Task: estimate the r²SCAN+rVV10 result for single Rh atom on unsupported 1H-phase MoTe2 monolayer with one substitutional O at an upper-face Te site (at the transition state for passing through).
Answer: deformation energy of the sheet 2.25 eV

Task: estimate the r²SCAN+rVV10 result for Na adatom on a free-standing 1T-TiS2 monolayer with a nearest-neighbour S divacancy across the layer, one vacancy in the top and one in the bottom face (at the transition state for passing through).
Answer: deformation energy of the sheet 1.91 eV

Q: What does r²SCAN+rVV10 give for one Cr atom on a free-standing 1H-MoSe2 monolayer with a top-bottom Se vacancy pair at the closest possible separation (at the transition state for passing through)?
A: The deformation energy of the sheet is 4.24 eV.

Q: What does r²SCAN+rVV10 give for Li adatom on freestanding pristine h-BN monolayer, biaxially stretched by 6% (at the transition state for passing through)?
A: The deformation energy of the sheet is 5.27 eV.

Q: What does r²SCAN+rVV10 give for one W atom on freestanding single-layer h-BN with an isolated N monovacancy (at the transition state for passing through)?
A: The deformation energy of the sheet is 6.55 eV.

Task: estimate the r²SCAN+rVV10 result for one Pt atom on free-standing pristine monolayer 1H-MoSe2 (at the transition state for passing through) (remark: the top is a crossing of two electronic states).
Answer: deformation energy of the sheet 5.61 eV

Task: estimate the r²SCAN+rVV10 result for one Pb atom on free-standing pristine monolayer InSe (at the transition state for passing through).
Answer: deformation energy of the sheet 2.91 eV

Q: What does r²SCAN+rVV10 give for Cs (single atom) / free-standing pristine hexagonal SiO2 bilayer (at the transition state for passing through)?
A: The deformation energy of the sheet is 0.68 eV.